DFT results

crystal & case & method & remark & result \\
\hline
a regular Si-Si bond near the interface of SiO2 on Si(001) (model 2) & 1.9 Å into the Si from interface 1, total charge +1, reaction: Si-H-Si → Si-Si + H on a nearby anion & r²SCAN & one path at one site in one model; not checked against measurements & activation barrier in the forward direction 1.45 eV \\
Ge dangling bond bonded to two Si atoms and one Ge atom near the interface between SiO₂ and fully relaxed Si₀.₅Ge₀.₅(001) & 0.5 Å into the Si0.5Ge0.5 from interface 2, total charge -1, reaction: Ge-H + H in a bond of the channel → bare Ge + H2 & r²SCAN & one path at one site in one model; the bonds that change differ from those named; may include a change elsewhere in the stack; the same calculation in HSE06 missed its lab check & activation barrier in the forward direction 0.99 eV; reverse energy barrier 1.39 eV; ΔE_rxn -0.40 eV \\
threefold-coordinated Ga atom with one dangling bond and three As neighbours, near the interface between Al₂O₃ and In₀.₅Ga₀.₅As(110) & 1.2 Å into the In0.5Ga0.5As from interface 1, the upper (110) face of In0.5Ga0.5As against Al2O3, total charge 0, reaction: Ga-H + H2O → Ga-OH + H2 & HSE & one path at one site in one model; not checked against measurements & activation barrier in the forward direction 0.88 eV \\